Computed values

## SiH(NMe2)3 adsorbed on Si(100)-(2×1), with one OH and one H on each dimer, and every OH on the same side of the row, coverage 0.85 per nm², intact
rev-vdW-DF2//r2SCAN+rVV10 results
remark: not checked against measurements
adsorption energy (negative if bound): -0.79 eV

## atomic Cl adsorbed on graphite(0001), adsorbate density 0.77 nm^-2
rev-vdW-DF2//r2SCAN+rVV10 results
remark: not checked against measurements
adsorption energy (negative if bound): -1.03 eV
adsorption energy (against half a free Cl2 molecule): 0.38 eV

## CH3OH adsorbed on the (0001) face of ruthenium with an existing adlayer of 1.3 EtCp/nm², surface cell area 1.59 nm²
optB88-vdW//rev-vdW-DF2 results
remark: the same calculation in rev-vdW-DF2 missed its lab check on clean surfaces
adsorption energy (negative if bound): -0.69 eV

## pyridine adsorbed on Si0.5Ge0.5(100)-(2×1), with one H on each dimer atom, molecularly adsorbed at 0.82 per nm²
RPBE-D3//r2SCAN+rVV10 results
remark: not checked against measurements; one random arrangement of the alloy
adsorption energy (negative if bound): -0.29 eV

## Ta(NtBu)(NEt2)3 adsorbed on fluorinated α-Al2O3(0001), with 15.3 bridging F per nm², molecularly adsorbed at 0.73 per nm²
r2SCAN+rVV10 results
remark: not checked against measurements
adsorption energy (negative if bound): -0.86 eV

## amorphous HfO2 bearing 6.7 OH per nm², with adsorbed ZrCl4, molecularly adsorbed at 0.84 per nm²
ωB97M-V//r2SCAN+rVV10 results
remark: not checked against measurements; one small patch, and a learned potential made the glass; a bond of the surface opens
adsorption energy (negative if bound): -2.86 eV

## H2Se adsorbed on a bare NiAl(110) slab, molecularly adsorbed at 1.08 per nm²
r2SCAN+rVV10 results
remark: this method missed its lab check; at best metastable, as a reacted form is lower in r2SCAN+rVV10
adsorption energy (negative if bound): -0.50 eV

## amorphous SiO2 bearing 4.1 OH per nm², with adsorbed ZrCl4, molecularly adsorbed at 0.69 per nm²
r2SCAN+rVV10 results
remark: this method missed its lab check; distant slab atoms move, so it may depend on the cell's size; one small patch, and a learned potential made the glass; the surface is metastable, as it has a lower form
adsorption energy (negative if bound): -1.28 eV

## O2* on Ir(111) at an acac precoverage of 1.9 nm⁻², 1.61 nm² cell, acac: acetylacetonate
rev-vdW-DF2 results
remark: this method missed its lab check on clean surfaces; an adsorbed state may be short-lived
adsorption energy (negative if bound): -1.88 eV

## CH3C(CH2)OH adsorbed on Ni/Si-terminated NiSi(111)
RPBE//rev-vdW-DF2 results
remark: the same calculation in rev-vdW-DF2 missed its lab check
adsorption energy (negative if bound): -0.68 eV
formation energy (against CH4(g), H2O(g) and H2(g)): 3.04 eV

## benzene adsorbed on amorphous Si3N4 with 4.3 NH2 and 4.3 NH per nm², molecularly adsorbed at 0.86 per nm²
rev-vdW-DF2//r2SCAN+rVV10 results
remark: not checked against measurements; one small patch, and a learned potential made the glass; the surface is metastable, as it has a lower form
adsorption energy (negative if bound): -0.46 eV

## HCN on the mixed nitrogen/titanium-terminated TiN (100) surface
rev-vdW-DF2 results
remark: this method missed its lab check
adsorption energy (negative if bound): -0.65 eV
formation energy (against CH4(g), NH3(g) and H2(g)): 2.56 eV

## atomic H adsorbed on hydroxylated anatase TiO2(001), with 4.7 terminal OH per nm², coverage 0.78 per nm²
HSE06-D3//r2SCAN+rVV10 results
remark: not checked against measurements; the program warned about an electronic state; a self-trapped state could be lower; the gap nearly closes, so it's sensitive to the cell and method; the real surface's reconstruction is left out
adsorption energy (negative if bound): -2.20 eV
adsorption energy (against half a free H2 molecule): 0.07 eV

## H2* on Rh(111) at an acac precoverage of 1.3 nm⁻², 1.57 nm² cell, acac: acetylacetonate
optB88-vdW//rev-vdW-DF2 results
remark: the same calculation in rev-vdW-DF2 missed its lab check on clean surfaces; it may split as it lands
adsorption energy (negative if bound): -0.38 eV

## HCl adsorbed on Mo(110) precovered with 8.9 Cl per nm², 1.12 nm² cell
RPBE//rev-vdW-DF2 results
remark: the same calculation in rev-vdW-DF2 missed its lab check on clean surfaces
adsorption energy (negative if bound): 0.08 eV

## ZrCl4 on W(110) bearing a (2×1) half layer of O at threefold sites, molecularly adsorbed at 0.88 per nm²
rev-vdW-DF2 results
remark: not checked against measurements; at best metastable, as a reacted form is lower in r2SCAN+rVV10
adsorption energy (negative if bound): -1.92 eV

## atomic N adsorbed on a free monolayer of MoS2, with one top S in 16 missing, adsorbate density 0.72 nm^-2
ωB97M-V//r2SCAN+rVV10 results
remark: not checked against measurements
adsorption energy (negative if bound): -5.77 eV
adsorption energy (against half a free N2 molecule): -0.76 eV

## Zr(NEtMe)4 adsorbed on bare AlN(10-10), coverage 0.59 per nm², intact
RPBE-D3//r2SCAN+rVV10 results
remark: not checked against measurements; partly dissociated, with a bond stretched by over 18%
adsorption energy (negative if bound): -5.32 eV

## Ti(OMe)4 adsorbed on bare C54-TiSi2(001), coverage 0.64 per nm², intact
optB88-vdW results
remark: not checked against measurements; the thin slab distorts; counts from the monomer, though the vapour can be largely dimers; the surface is metastable, as it has a lower form; a bond of the surface opens
adsorption energy (negative if bound): -3.84 eV

## Ru(EtCp)2 adsorbed on bare α-MoO3(010), molecularly adsorbed at 0.77 per nm²
RPBE-D3//r2SCAN+rVV10 results
remark: not checked against measurements; its spin isn't that in which it was relaxed; the gap nearly closes, so it's sensitive to the cell and method
adsorption energy (negative if bound): -1.03 eV

## AlBrI2* on Al-terminated Al3Ta(110)
RPBE//rev-vdW-DF2 results
remark: the same calculation in rev-vdW-DF2 missed its lab check
adsorption energy (negative if bound): -1.56 eV
formation energy (against Al(s), HBr(g), HI(g) and H2(g)): -4.32 eV

## adsorbed H2O on Sc–Si-terminated ScSi(010) (lattice constants ordered c < a < b)
r2SCAN+rVV10//rev-vdW-DF2 results
remark: the same calculation in rev-vdW-DF2 missed its lab check
adsorption energy (negative if bound): -0.93 eV

## Hf(NMe2)4 adsorbed on bare hexagonal La2O3(0001), molecularly adsorbed at 0.83 per nm²
rev-vdW-DF2//r2SCAN+rVV10 results
remark: not checked against measurements
adsorption energy (negative if bound): -2.14 eV

## CF on a clean germanium (100) surface, p(2×2) reconstruction with asymmetric (buckled) dimers, molecularly adsorbed at 0.78 per nm²
r2SCAN+rVV10 results
remark: this method missed its lab check; at best metastable, as a reacted form is lower in r2SCAN+rVV10
adsorption energy (negative if bound): -2.65 eV

## MeOH adsorbed on bare GaN(10-10), coverage 1.01 per nm², intact
r2SCAN+rVV10 results
remark: not checked against measurements; at best metastable, as a reacted form is lower in r2SCAN+rVV10
adsorption energy (negative if bound): -1.24 eV

## atomic O adsorbed on hydroxylated wurtzite ZnO(0001), with 5.6 bridging OH per nm², adsorbate density 0.92 nm^-2
ωB97M-V//r2SCAN+rVV10 results
remark: not checked against measurements; the slab has an unscreened polarization field; a bond of the surface opens
adsorption energy (negative if bound): -2.22 eV
adsorption energy (against half a free O2 molecule): 0.46 eV

## Ni(CH2CHCH2)2 adsorbed on Si-terminated NiSi2(111)
rev-vdW-DF2 results
remark: this method missed its lab check
adsorption energy (negative if bound): -2.90 eV
formation energy (against Ni(s), CH4(g) and H2(g)): 4.41 eV

## H2 adsorbed on a bare Cu2O(111) slab, molecularly adsorbed at 0.81 per nm²
RPBE-D3//r2SCAN+rVV10 results
remark: distant slab atoms move, so it may depend on the cell's size; the surface is metastable, as it has a lower form
adsorption energy (negative if bound): -0.30 eV